DFT results

We ran HSE on orthorhombic LuPdGa (Pnma) (r2SCAN-relaxed structure, b < a < c) and found that its mean Fermi velocity is 6.30 ×10⁵ m/s.

When HfTe3 (P21/m) (r2SCAN structure, axes b < a < c) is calculated with HSE (remark: without dispersion, so weakly bound layers or chains may lie too far apart), the mean Fermi velocity is 5.79 ×10⁵ m/s.

When orthorhombic Y3Pt2Ga9 (Immm) (r2SCAN-optimized geometry with lattice parameters a < b < c) is calculated with HSE, the mean Fermi velocity is 7.71 ×10⁵ m/s.

We ran r²SCAN + spin-orbit coupling on orthorhombic Pd3Te2 (Cmcm) (after r2SCAN structural relaxation, unit cell with a < c < b) and found that its mean Fermi velocity is 5.67 ×10⁵ m/s.

We ran HSE on hexagonal LaPt2B (P6222) (r2SCAN-relaxed structure) and found that its mean Fermi velocity is 5.01 ×10⁵ m/s.

We ran GGA-PBEsol on hexagonal Zr5NiSb3 (P63/mcm) (r2SCAN-relaxed structure) and found that its mean Fermi velocity is 3.47 ×10⁵ m/s.

When CdMo6Se8 (R-3) (r2SCAN structure) is calculated with r²SCAN, the mean Fermi velocity is 1.63 ×10⁵ m/s.

We ran GGA-PBEsol on orthorhombic LaAg2 (Imma) (r2SCAN-optimized geometry with lattice parameters a < b < c) and found that its mean Fermi velocity is 4.37 ×10⁵ m/s.

When tetragonal BaAg2Ge2 (I4/mmm) (r2SCAN-relaxed structure) is calculated with r²SCAN, the mean Fermi velocity is 8.36 ×10⁵ m/s.

We ran GGA-PBEsol on orthorhombic Sr2Rh5B4 (Fmmm) (r2SCAN-optimized geometry with lattice parameters a < b < c) and found that its mean Fermi velocity is 4.09 ×10⁵ m/s.

We ran GGA-PBEsol on Lu2NiSn6 (Cmmm) (r2SCAN structure, axes a < c < b) and found that its mean Fermi velocity is 7.83 ×10⁵ m/s.

When hexagonal NiPdP (P-62m) (r2SCAN-relaxed structure) is calculated with HSE, the mean Fermi velocity is 5.48 ×10⁵ m/s.

We ran r²SCAN on tetragonal Zr2Ag (I4/mmm) (r2SCAN-relaxed structure) and found that its mean Fermi velocity is 5.16 ×10⁵ m/s.

When D022 titanium trialuminide (I4/mmm) (r2SCAN-relaxed structure) is calculated with GGA-PBEsol, the mean Fermi velocity is 5.26 ×10⁵ m/s.

When cubic AgCd (Pm-3m) (r2SCAN-relaxed structure) is calculated with GGA-PBEsol (remark: the lattice has imaginary phonons at 295 K in one or more functionals), the mean Fermi velocity is 15.3 ×10⁵ m/s.

When B2 ZrRu (Pm-3m) (r2SCAN-relaxed structure) is calculated with GGA-PBEsol, the mean Fermi velocity is 7.76 ×10⁵ m/s.

We ran r²SCAN on Ti2AlC MAX phase (P63/mmc) (r2SCAN-relaxed structure) and found that its mean Fermi velocity is 5.30 ×10⁵ m/s.

We ran HSE on tetragonal Ta2Co (I4/mcm) (r2SCAN-relaxed structure) and found that its mean Fermi velocity is 3.84 ×10⁵ m/s.

When TiCr2 (Fd-3m) (r2SCAN structure) is calculated with LAK, the mean Fermi velocity is 4.89 ×10⁵ m/s.

When monoclinic Nb2PdS6 (C2/m) (crystal structure from r²SCAN, cell edges b, c, a in order of increasing length) is calculated with r²SCAN + spin-orbit coupling (remark: without dispersion, so weakly bound layers or chains may lie too far apart; it has a gap, or nearly one, in some functional, so may be no metal), the mean Fermi velocity is 3.77 ×10⁵ m/s.

We ran GGA-PBEsol on AlB2-type lutetium diboride (r2SCAN-relaxed structure) and found that its mean Fermi velocity is 7.11 ×10⁵ m/s.

We ran r²SCAN on low-temperature covellite (copper monosulfide) (r2SCAN-optimized geometry with lattice parameters a < b < c) and found that its mean Fermi velocity is 5.24 ×10⁵ m/s.

When hexagonal MgNi6Ge6 (P6/mmm) (r2SCAN-relaxed structure) is calculated with r²SCAN, the mean Fermi velocity is 4.18 ×10⁵ m/s.

We ran GGA-PBEsol on hexagonal ordered Mg0.75Hg0.25 (P63/mmc) (r2SCAN-relaxed structure) and found that its mean Fermi velocity is 8.43 ×10⁵ m/s.

We ran r²SCAN + spin-orbit coupling on hafnium tin carbide MAX phase (P63/mmc) (r2SCAN-relaxed structure) and found that its mean Fermi velocity is 7.53 ×10⁵ m/s.

When InTaS2 (P-6m2) (r2SCAN structure) is calculated with GGA-PBEsol, the mean Fermi velocity is 5.96 ×10⁵ m/s.

We ran r²SCAN + spin-orbit coupling on Heusler Pd2HfAl (Fm-3m) (r2SCAN-relaxed structure) (remark: the lattice has imaginary phonons at 295 K in one or more functionals) and found that its mean Fermi velocity is 5.32 ×10⁵ m/s.

We ran GGA-PBEsol on A15 Nb3Si (r2SCAN-relaxed structure) (remark: the lattice has imaginary phonons at 295 K in one or more functionals) and found that its mean Fermi velocity is 2.93 ×10⁵ m/s.

When TaOsTe4 (Pmn21) (r2SCAN structure, axes a < b < c) is calculated with HSE (remark: without dispersion, so weakly bound layers or chains may lie too far apart), the mean Fermi velocity is 3.70 ×10⁵ m/s.

When monoclinic Ni5Sb2 (C2/m) (crystal structure from r²SCAN, cell edges b, c, a in order of increasing length) is calculated with HSE, the mean Fermi velocity is 5.70 ×10⁵ m/s.

We ran r²SCAN on hexagonal ScCd3 (P63/mmc) (r2SCAN-relaxed structure) and found that its mean Fermi velocity is 5.88 ×10⁵ m/s.

We ran r²SCAN + spin-orbit coupling on cubic GaNb4S8 (F-43m) (r2SCAN-relaxed structure) and found that its mean Fermi velocity is 1.67 ×10⁵ m/s.